Calculated properties

bare bixbyite Y2O3(111), recoil ejection of O from the surface, one run with a 12.43 eV kick on the outermost O, 3-fold O-Y bonded to the surface, 25° from the outward normal at a random open azimuth, 1.94 nm² surface cell at 0 K
functional: r2SCAN molecular dynamics
upward displacement of the O atom at 5.22 fs: 0.57 Å
upward displacement of the O atom at 10.07 fs: 1.05 Å
upward displacement of the O atom at 15.52 fs: 1.51 Å
upward displacement of the O atom at 22.82 fs: 2.02 Å
upward displacement of the O atom at 30.88 fs: 2.50 Å
upward displacement of the O atom at 40.75 fs: 3.01 Å